Calculated properties

r²SCAN+rVV10 run on clean monoclinic HfO2(-111) surface, surface Hf atom (bonded to 6 O, and to O of the adsorbate; 1.0 Å below the adsorbate-free surface's top heavy atom; one of 2 alike) beside intact adsorbed acetylacetone (enol), surface coverage 0.76 nm⁻² (remark: at best metastable, as a reacted form is lower) finished: length of the shortest hafnium–oxygen bond = 2.05 angstrom, longest Hf–O bond = 2.24 angstrom, bond length between surface Hf and adsorbate O = 2.23 angstrom
r²SCAN ΔSCF on r²SCAN+rVV10 geometries run on non-crystalline Al2O3 carrying 7.2 fluorine atoms per nm² of surface, surface Al atom (bonded to F and 3 O; 1.6 Å below the adsorbate-free surface's top heavy atom) beside intact adsorbed AlMe2Cl, surface coverage 0.90 nm⁻² (remark: its lab check passed, but had no case like this; one small patch, and a learned potential made the glass; the surface is metastable, as it has a lower form; a bond of the surface opens) finished: Al 2p3/2 chemical shift referenced to the substrate's own Al 2p3/2 line = -0.13 eV, Al 2p3/2 CLS in the initial-state approximation, relative to the substrate peak = -0.53 eV, relaxation contribution to the Al 2p3/2 chemical shift with respect to the substrate peak = 0.40 eV
optB88-vdW//rev-vdW-DF2 run on cleavage of CH3NC(CH2)NCH3* into CH3NCCH2* and CH3N* on IrSi(011) terminated by Si (axis convention b < a < c) (remark: not checked against measurements) finished: reaction energy relative to isolated adsorbed species, without coadsorbate interactions = 0.34 eV
LAK on r²SCAN geometries run on InGaZnO4 quenched into the amorphous state at 270 K ps⁻¹, H atom (neighbours Ga at 1.56 Å (which has 3 O); nearest O at 2.76 and 2.79 Å) at an O vacancy holding one H (charge 0; as H on metal; the missing O was bonded to 1 In, 1 Ga and 2 Zn; nearest metals Ga at 1.9 Å, Zn at 2.4 Å, Zn at 2.5 Å, In at 2.9 Å and Ga at 3.4 Å) (remark: not checked against measurements; a learned potential made the glass; this form is never the stable one in HSE06) finished: A_iso(¹H) = 4.6 MHz, principal value of A(¹H) with the smallest magnitude = 3.1 MHz, ¹H A-tensor principal value (middle by absolute value) = 3.3 MHz, principal ¹H hyperfine coupling constant of greatest magnitude = 7.3 MHz
PBEsol run on amorphous SiO2 with 4.1 OH per nm², band of the bend of OH bonded to Si (mixed with the Si-O stretch of OH bonded to Si; motion of the slab's own bonds; the highest in wavenumber of 4 such; one mode per cell) at the reacting site after the step O-H* + O-MoCl4* → (O)2MoCl3* + HCl (earlier: MoCl5 binds at O-H and loses Cl as HCl), 1.5 nm² cell (remark: such values missed their lab check in r2SCAN+rVV10; one small patch, and a learned potential made the glass; the product may have lower forms) finished: harm. freq. = 1052 cm-1
PBEsol run on bare Ru(0001), band of the symmetric N-H stretch of NH2 bonded to N and Ru (one mode per cell) at the reacting site after the step N2H4 → NHNH2* + H* (N2H4 dissociates at a bond to H), 1.0 nm² cell (remark: not checked against measurements; the product may have lower forms) finished: integrated IR absorption intensity per cell, polarised along the surface normal = 1.0 km/mol
rev-vdW-DF2 run on the reaction MoH2Cp2* + O* → MoH2(cyclo[CCHCHCHCH])(Cp)* + OH* on Mo(110) precovered with 11.4 O per nm², 1.75 nm² cell (remark: this method missed its lab check on clean surfaces' barriers; the layer rearranges into a lower form than its reference; the layer has a lower arrangement that the search missed; the layer rearranges into a higher form than its reference, and a lower one may exist) finished: activation energy relative to the separately adsorbed reactants = 1.44 eV
optB88-vdW//rev-vdW-DF2 run on Cl loss from adsorbed MoO2(NH2)Cl2 to give MoO2(NH2)Cl* and Cl* on β-Mo2N(001) with Mo/N termination (remark: the same calculation in rev-vdW-DF2 missed its lab check) finished: reaction barrier measured from the adsorbed reactant = 0.08 eV
transition-state theory on r²SCAN+rVV10 with RPBE's prefactor run on isolated Ta adatom at the A-type step (square microfacet) of Co(0001) (remark: this method missed its lab check on barriers) finished: per-path rate constant for adatom hopping on the terrace at 25 °C = 1.1e+08 s⁻¹, per-path rate constant for adatom hopping on the terrace at 100 °C = 8.1e+08 s⁻¹, per-path rate constant for adatom hopping on the terrace at 250 °C = 7.6e+09 s⁻¹, per-path rate constant for adatom hopping on the terrace at 400 °C = 2.6e+10 s⁻¹
PBEsol (partly with r²SCAN force constants) + T-matrix and Boltzmann transport run on wurtzite indium nitride [P63mc], H_{N}, +2 charge state, 1 × 10²⁰ defects per cm³, excluding phonon scattering by free carriers (remark: the same calculation in r2SCAN missed its lab check on dopants that give free carriers; the defect's scattering is probably a little low; the host's gap nearly or wholly closes in this functional; rough, as an atom is too loosely held to be harmonic) finished: average phonon-defect scattering rate at 0.5 THz = 0.043 ns⁻¹, average phonon-defect scattering rate at 1 THz = 2.1 ns⁻¹, average phonon-defect scattering rate at 1.5 THz = 150 ns⁻¹, average phonon-defect scattering rate at 2 THz = 51 ns⁻¹, average phonon-defect scattering rate at 3 THz = 61 ns⁻¹, average phonon-defect scattering rate at 4 THz = 55 ns⁻¹
PBE0-D3(BJ)/SMD//B3LYP-D4 run on the aqueous oxidation of the Ge-Si bond of GeH2(SiH3)-SiH3 (a cluster model of SiGe) by HO2⁻, 3 further explicit waters, etchant at 1 mol/L, multistep oxidation (remark: this method missed its lab check; the change with temperature is unreliable; ωB97M-V's barriers for Ge and SiGe are far above those from measured etch rates) finished: log₁₀(k_TST/s⁻¹) per bond (80 °C, [etchant] = 1 M) = 6.0
rev-vdW-DF2//r²SCAN+rVV10 run on amorphous MoO3, OH coverage 4.1 nm⁻² (native MoOx model), reaction HfCp2Cl2 → Hf(C5H5)2Cl* + Cl* (HfCp2Cl2 = dichlorobis(cyclopentadienyl)hafnium), 1.46 nm² surface unit cell (remark: not checked against measurements; one patch of a glass that a learned potential made) finished: energy change of reaction from isolated reactants to adsorbed products = -1.16 eV
r²SCAN+rVV10 run on Si(100)-(2×1):OH,H (one pair per dimer, OH confined to one side of the dimer row), MoO2Cl2 adsorbed, 1.18 nm² surface unit cell finished: minimum Mo(molecule)–O(surface) distance = 2.26 angstrom, minimum O(molecule)–H(surface) distance = 1.91 angstrom, minimum Cl(molecule)–H(surface) distance = 2.51 angstrom, adsorption-induced elongation of the molecule's longest-stretched Mo-Cl bond = 3 %
binary-encounter-Bethe (BEB) theory on Hartree-Fock orbitals with an ωB97M-V threshold run on gaseous W(CO)4(N2), name: tetracarbonyl(dinitrogen)tungsten (remark: not checked against measurements; its ionization threshold is unsure; Hartree-Fock's electronic state may differ from DFT's) finished: ionization rate constant Kiz for Maxwellian electrons at Te = 2 eV = 1.1e-15 m³/s, ionization rate constant Kiz for Maxwellian electrons at Te = 3 eV = 6e-15 m³/s, ionization rate constant Kiz for Maxwellian electrons at Te = 5 eV = 2.8e-14 m³/s, ionization rate constant Kiz for Maxwellian electrons at Te = 10 eV = 1.3e-13 m³/s
r²SCAN run on Al [Fm-3m], Cu on Al's site at the top of the slip by 1/6[11-2] on (111) finished: shortest interatomic distance from Cu at the site adjacent to the fault plane (closest site) = 2.688 angstrom, shortest bond length of Cu in the bulk-like region away from the fault = 2.778 angstrom, relaxation volume at a bulk-like site far from the fault plane = -5.3 Å3
ωB97M-V/SMD//B3LYP-D4 run on the first intermediate in the aqueous cleavage of the Si-N bond of Si(OSiH3)(NH2)2-NHSiH3 (a cluster model of silicon oxynitride) by H3PO4, 3 further explicit waters, etchant at 1 mol/L, associative path; at this point: adduct finished: Si-N WBO (bond to leaving group) = 0.77, IAO atomic charge at the Si centre = 1.76 e, IAO charge on the leaving N = -1.18 e
PBEsol run on wurtzite Al0.67Sc0.33N with Gd on 2.08% of the cation sites, stress-free, one quasi-random Al31Sc16GdN48 cell (remark: not checked against measurements) finished: unit-cell parameter a = 3.284 angstrom, cell length c = 4.982 angstrom
optB88-vdW//rev-vdW-DF2 run on NiAl(110), Al/Ni-terminated: CCHCHC* → 2 CHC* (remark: not checked against measurements) finished: reaction energy relative to isolated adsorbed species, without coadsorbate interactions = 0.31 eV
HSE06 run on zinc-blende indium arsenide [F-43m], Fe_{In}, neutral charge state, spin magnetic moment 5 μB finished: interatomic separation r(Fe-As) for the 4 As atoms closest to Fe = 2.49 angstrom, Fe–As stretching force constant for the 4 nearest As neighbors = 4.3 eV/Å²
scalar-relativistic MP2 run on free pair of neutral potassium and osmium atoms, most stable electronic state found, E = 0 for the dissociated atoms (remark: not checked against measurements; lacks spin-orbit coupling, which matters here) finished: pair interaction energy at an interatomic distance of 1 Å = 138.7 eV, pair interaction energy at an interatomic distance of 1.1 Å = 87.24 eV, pair interaction energy at an interatomic distance of 1.2 Å = 55.70 eV, pair interaction energy at an interatomic distance of 1.3 Å = 35.73 eV, pair interaction energy at an interatomic distance of 1.4 Å = 22.88 eV, pair interaction energy at an interatomic distance of 1.5 Å = 14.18 eV
LC-ωPBE-D3(BJ)/SMD//B3LYP-D4 run on hydrolytic Si–N scission by the acid H3O⁺(aq) in a Si(OH)3-NHSiH3 cluster representing silicon nitride, associative attack at 1 molar etchant, with 3 more water molecules included explicitly (remark: this method missed its lab check; the change with temperature is unreliable; ωB97M-V's Si-N barriers are far below those from measured etch rates) finished: log₁₀(k_TST/s⁻¹) per bond (80 °C, [etchant] = 1 M) = 4.1, log₁₀(k_TST/s⁻¹) per bond (160 °C, [etchant] = 1 M) = 3.7
r²SCAN+rVV10 run on ZnO(0001) (wurtzite, hydroxylated, bridging OH 5.6/nm²), inhibitor layer of aniline (bound by aniline + OH* → C6H6N* + H2O), lateral cell area 1.44 nm², 0.7 molecules per square nanometre finished: mean d(N-Zn) of the bonds to the surface = 1.96 angstrom, average Bader charge on each molecule's largest adsorbed fragment = -0.69 e, shift in the slab cell's dipole moment on inhibitor coverage, relative to the uninhibited surface (positive end towards vacuum counted as positive) = -0.49 e Å
HSE06 run on H_i defect in amorphous In-Zn oxide, cation ratio In:Zn = 1:5, mean over 17 sites with 3 Zn around the hydroxyl's O, Fermi level at the conduction band minimum, against ½H2 (remark: a learned potential made the glass; not checked against measurements) finished: formation energy of the defect in the +1 charge state = -0.84 eV
transition-state theory on r²SCAN+rVV10 run on amorphous TiO2 with 4.1 OH per nm², reaction Ru(tmm)(CO)3 → Ru(tmm)(CO)2* + CO (Ru(tmm)(CO)3 = tricarbonyl(trimethylenemethane)ruthenium) at a full inhibitor layer of acetylacetone (enol) (bound by Hacac + OH* → C5H7O2* + H2O; 2.0 per nm²), less one molecule per cell,, 1.46 nm² cell, gas at 10 Pa (remark: not checked against measurements; one patch of a glass that a learned potential made; with estimated vibrations) finished: Arrhenius activation energy for desorption of the gaseous product at 250 °C = 0.24 eV, log10 of the attempt frequency for desorption of the volatile product in s⁻¹ at 250 °C = 14.3, decadic logarithm of the rate constant for release of the gaseous product from the surface in s⁻¹ at 250 °C = 12.0
scalar-relativistic r²SCAN run on an isolated pair of neutral He and V atoms, lowest electronic state found, spin-unrestricted finished: N↑ − N↓ at 0.05 Å separation = 5, N↑ − N↓ at 0.07 Å separation = 5, N↑ − N↓ at 0.1 Å separation = 5, N↑ − N↓ at 0.125 Å separation = 5, N↑ − N↓ at 0.15 Å separation = 5, N↑ − N↓ at 0.2 Å separation = 5
r²SCAN+rVV10 run on O-deficient Sc-doped monoclinic ZrO2 (P21/c), 6.25% of cations replaced by Sc, 1.56% of O sites vacant to balance the dopant and 3.12% more vacant and uncompensated, σ = 0, single SQS configuration, Zr30Sc2O61 finished: mean atomic charge of Sc from Bader analysis = 2.11 e, mean atomic charge of Zr from Bader analysis = 2.60 e, mean atomic charge of O from Bader analysis = -1.35 e
r²SCAN run on P42/nmc ZrO2 containing 6.25 cation% Al, 6.25 cation% Ga and compensating vacancies on 3.12% of O sites, σ = 0, single SQS configuration, Zr28Al2Ga2O62 (remark: not checked against measurements; the tetragonal cell is distorted, and is tetragonal only on average) finished: calculated energy gap (counting any defect levels) = 4.22 eV
r²SCAN ΔSCF on r²SCAN+rVV10 geometries run on bare Rh(111), S atom (bonded to 3 Rh of the surface) of reacted COS (split into CO (on Rh) and S (on Rh)), coverage 1.01 per nm² (remark: not checked against measurements; other products may be lower) finished: ΔEB(S 2p3/2) relative to C-bonded S in COS gas with the surface's pre-adsorption work function added = -4.01 eV, S 2p3/2 XPS shift due to initial-state effects, relative to C-bound S in COS vapor, after adding the work function of the surface without adsorbate = 0.46 eV, screening term in ΔEB(S 2p3/2) relative to C-bound S in COS(g), with the adsorbate-free work function φ added to the Fermi-referenced EB = -4.47 eV
HISS run on beta-silicon nitride [P63/m], Sb_{N}, N site with 3 Si ligands, mean bond length 1.74 Å, net spin moment 0 μB when the charge is +2 and 1 μB when it is +1, metastable geometry at charge +2 (remark: it has rearranged away from the named sites; one charge is never the lowest (negative U); such values missed their lab check) finished: PL FWHM (0 K, electron capture, initial charge +2) = 0.57 eV, emission FWHM at 0 K for hole capture in charge state +1 = 0.60 eV
HSE06 run on zinc-blende Si0.5Ge0.5, P_{Ge}-V_{Si} complex, an ordered alloy, charge -1, spin 1, about C3v symmetry, nucleus: Ge with 4 Si at 2.40 to 2.41 Å, 4.09 Å from the atom with the most spin, mean of 3 alike (remark: the ground state is unsure) finished: spin density integrated over the atom's Voronoi cell = 0.025 electrons, s-orbital spin population in the atom's PAW sphere = 0.002 electrons, PAW-sphere p spin population of the atom = 0.013 electrons, d-projected spin magnetization within the atom's PAW sphere = 0.001 electrons
RPBE + defect scattering theory run on CoSi (cobalt monosilicide) [P213], Ag_{Si} (remark: not checked against measurements; only the initial slope, as a whole at.% may add far less; may not be converged with the cell's size; it's magnetic in only some functionals) finished: dρ_0/dc (c → 0) = 576 μΩ cm per at.%
RPBE-D3//r²SCAN+rVV10 run on F adatom on Cl-terminated Ge(111) (one Cl per top-layer Ge atom), coverage of 0.80 nm⁻² (remark: not checked against measurements; the gap nearly closes, so it's sensitive to the cell and method) finished: adsorption energy E_ads (negative = exothermic) = -2.44 eV, adsorption energy relative to ½ F2 = -1.46 eV